Computed values

TiIrRhPt (Pmmm) was studied in HSE06 hybrid DFT, where its ΔEf equals -0.93 eV per atom.

Ta2GeC (R3m, #160) was studied in AM05 (remark: doubtful: it includes the strain energy of another functional's geometry), where its ΔEf equals -0.53 eV per atom.

ScCu4Ga (F-43m) was studied in PET-OMat-S (machine-learned potential), where its ΔEf equals -0.26 eV per atom.

Within r2SCAN meta-GGA, YSn2N3 (yttrium tin nitride) (P-3m1, #164) (remark: doubtful) is found to have a ΔEf of -0.20 eV per atom.

LaInSe2 (lanthanum indium selenide) (P2_1, #4) was studied in HSE06 hybrid DFT, where its ΔEf equals -1.51 eV per atom.

Within r2SCAN meta-GGA, Pb4Ge2SeTe5 (P3m1, #156) is found to have a ΔEf of -0.34 eV per atom.

Zr3Ni intermetallic (P4/mmm, #123) was studied in rev-vdW-DF2, where its ΔEf equals -0.23 eV per atom.

ScRhNiCd intermetallic (F-43m, #216) was studied in r2SCAN meta-GGA, where its ΔEf equals -0.48 eV per atom.

Within r2SCAN meta-GGA, Be2ZnCdSe4 (I-4) is found to have a ΔEf of -0.84 eV per atom.

Within DFT-LDA, KTlS3 (potassium thallium sulfide) (Cmc2_1, #36) is found to have a ΔEf of -0.61 eV per atom.

Zn4Cu2Ga intermetallic (I4/mmm, #139) was studied in r2SCAN-L (remark: doubtful: it includes the strain energy of another functional's geometry), where its ΔEf equals 0.05 eV per atom.

ScVO4 (C2/m) was studied in WC (remark: doubtful: it includes the strain energy of another functional's geometry), where its ΔEf equals -2.98 eV per atom.

GeSn2Se2Te (P3m1, #156) was studied in HSE06 hybrid DFT (remark: doubtful: it includes the strain energy of another functional's geometry), where its ΔEf equals -0.28 eV per atom.

Sn2Li2KCsS4 (Cm, #8) was studied in DFT-LDA (remark: doubtful: it includes the strain energy of another functional's geometry), where its ΔEf equals -1.04 eV per atom.

Within GGA-PBEsol, In4BAs4Sb (R3m, #160) is found to have a ΔEf of 0.01 eV per atom.

Within GGA-PBEsol, Ga2In2AsP3 (C2, #5) is found to have a ΔEf of -0.29 eV per atom.